First-principles data

DFT (PBEsol) gives CaMg2Bi2 [P-3m1] a calculated bandgap energy of 0.58 eV.
r²SCAN+rVV10 predicts that C2SiV [P63mc, hexagonal] (-2.25% strain applied along the [1-100] axis) has a N(E) within ~0.2 eV of EF of 0.463 states/eV per atom.
PET-OMat-S (machine-learned potential) gives ZnNiC2O6 [R-3] a K0 of 121 GPa.
DFT (PBEsol) gives N5Sb3 [Cmcm, orthorhombic] (uniaxial [001] strain of +2.4%, laterally clamped) an energy difference ΔE with respect to the unstrained lattice of 7.177 meV/atom and a uniaxial tensile stress (negative in compression) of 6.840 GPa.